DFT results

When the reaction BuCCH → C6H9* + H* (by C-H scission; BuCCH = 1-hexyne) on clean Cu(111) surface (surface cell area 0.88 nm², p = 10 Pa) is calculated with transition-state theory on rev-vdW-DF2//r2SCAN+rVV10 (remark: this method missed its lab check on sticking probabilities; assumes that the H is carried off), the log10 of the net rate per site in s⁻¹ at 150 °C, ignoring competing reactions is -3.1, the log10 of the net rate per site in s⁻¹ at 250 °C, ignoring competing reactions is -0.1, the log10 of the net rate per site in s⁻¹ at 350 °C, ignoring competing reactions is 0.1 and the log10 of the net rate per site in s⁻¹ at 450 °C, ignoring competing reactions is 0.1. When the reaction Si3H8 → SiH(SiH3)2* + H* on amorphous Al2O3 with 7.2 OH/nm² (surface cell area 1.11 nm², p = 10 Pa) is calculated with transition-state theory on optB88-vdW//r2SCAN+rVV10 (remark: r2SCAN+rVV10 missed its lab check on sticking probabilities; a higher saddle may lie on the way; a product has no bond to the surface, and might desorb; includes a surface proton's move; one patch of a glass that a learned potential made; the product can fall back, so it assumes a further step that takes 1 s; the slab has a lower form; with estimated vibrations), the log10 of the net rate per site in s⁻¹ at 150 °C, ignoring competing reactions is -11.1, the log10 of the net rate per site in s⁻¹ at 250 °C, ignoring competing reactions is -11.8, the log10 of the net rate per site in s⁻¹ at 350 °C, ignoring competing reactions is -12.3 and the log10 of the net rate per site in s⁻¹ at 450 °C, ignoring competing reactions is -12.6. When the reaction [C5H6O2]H* + Hf(OtBu)4 → [C5H6O2]Hf(OtBu)3* + tBuOH (Hf(OtBu)4 = tetrakis(tert-butoxo)hafnium) at a full inhibitor layer of acetylacetone (enol) (bound by Hacac → C5H7O2* + ½ H2; 2.5 per nm²), less one molecule per cell, on clean Ru(0001) surface (surface cell area 1.57 nm², p = 10 Pa) is calculated with transition-state theory on rev-vdW-DF2//r2SCAN+rVV10 (remark: not checked against measurements; an unconfirmed saddle; the separated products may be too high; with estimated vibrations), the log10 of the net rate per site in s⁻¹ at 150 °C, ignoring competing reactions is -2.1, the log10 of the net rate per site in s⁻¹ at 250 °C, ignoring competing reactions is -2.7 and the log10 of the net rate per site in s⁻¹ at 350 °C, ignoring competing reactions is -3.1. We ran transition-state theory on HSE06-D3(BJ)//r2SCAN+rVV10 on the reaction O-H* + Hf(NMe2)4 → O-Hf(NMe2)3* + HNMe2 (Hf(NMe2)4 = tetrakis(dimethylamido)hafnium) at a full inhibitor layer of acetic acid (bound by AcOH + OH* → C2H3O2* + H2O; 0.7 per nm²) on SiOCH, modeled as methylated amorphous SiO2 with 2.8 Si-CH3 and 1.4 OH per nm² (surface cell area 1.45 nm², p = 10 Pa) (remark: not checked against measurements; from a constrained structure, not a true saddle; one patch of a glass that a learned potential made; the slab may have a lower form; the top may be a constrained point on the way into the layer; with estimated vibrations) and found that its log10 of the net rate per site in s⁻¹ at 150 °C, ignoring competing reactions is -2.0, its log10 of the net rate per site in s⁻¹ at 250 °C, ignoring competing reactions is -2.7 and its log10 of the net rate per site in s⁻¹ at 350 °C, ignoring competing reactions is -3.1.